Seᵢ× in HgZnC₄N₄Se₄ (space group P1) (28 atoms per supercell, pure elements as reference) was studied in HSE, where its energy of formation equals 0.89 eV.
V_Co× (next to 10 Co and 2 V) in VCo₇ (space group Fm3̄m) (cobalt-rich, 32 atoms/cell) was studied in GGA-PBEsol (remark: doubtful), where its energy of formation equals 2.14 eV.
Within SOGGA11, a neutral Zn vacancy (site 1 of 8) in Zn8SSe7 (space group P3m1) (48-atom cell, from the pure elements) (remark: doubtful: it includes the strain energy of another functional's geometry) is found to have an energy of formation of 3.48 eV.
Hᵢ× in Pt₂NiCuAl₂ (space group R3m) (24 atoms per supercell, pure elements as reference) was studied in r²SCAN, where its energy of formation equals 0.13 eV.
Within MACE-MPA-0 (machine-learned potential), V_O× (site 2 of 3) in AgGeAsO₅ (space group C2/c) (32 atoms per supercell, pure elements as reference) is found to have an energy of formation of 1.83 eV.
Within DFT-LDA, V_Co× in TiCo₄Pt (space group F4̄3m) (24 atoms per supercell, pure elements as reference) (remark: doubtful: it includes the strain energy of another functional's geometry) is found to have an energy of formation of 1.54 eV.
A neutral Ti vacancy (14-fold site) in Ti3WCo2 (space group P4/mmm) (24-atom cell, from the pure elements) was studied in HSE (remark: doubtful: it includes the strain energy of another functional's geometry), where its energy of formation equals 3.76 eV.
V_Cs× in CsHg₂InTe₄ (space group I222) (32 atoms per supercell, pure elements as reference) was studied in r²SCAN, where its energy of formation equals 4.13 eV.
V_Au× in RhAuCu₂ (space group P4/mmm) (32 atoms per supercell, pure elements as reference) was studied in r²SCAN, where its energy of formation equals 1.02 eV.
Within r²SCAN-L, V_Mo× in TiMoB₄ (space group P6/mmm) (24 atoms per supercell, pure elements as reference) is found to have an energy of formation of 0.48 eV.
Within r²SCAN, V_Sc× in YScInAl (space group P4mm) (32 atoms per supercell, pure elements as reference) is found to have an energy of formation of 1.18 eV.
V_Sn× (next to 3 Ge and 1 Sn) in Sn₂Ge₂Si₃ (space group Cm) (42 atoms per supercell, pure elements as reference) was studied in GGA-PBEsol (remark: doubtful), where its energy of formation equals 1.39 eV.
A neutral As vacancy (site 1 of 4) in In2GaAs2Sb (space group Pmm2) (24-atom cell, from the pure elements) was studied in r²SCAN+rVV10, where its energy of formation equals 2.71 eV.
A neutral Cu interstitial in GaAl3P2As2 (space group R3m) (32-atom cell, from the pure elements) was studied in r²SCAN+D3(BJ), where its energy of formation equals 2.25 eV.
Al_Ti× in Ti₆Al₂N (space group P3̄m1) (27 atoms per supercell, pure elements as reference) was studied in PET-OMat-S (machine-learned potential), where its energy of formation equals 0.39 eV.
Within rVV10, V_S× (site 4 of 4) in NbMo₂ReS₈ (space group Imm2) (24 atoms per supercell, pure elements as reference) is found to have an energy of formation of 3.00 eV.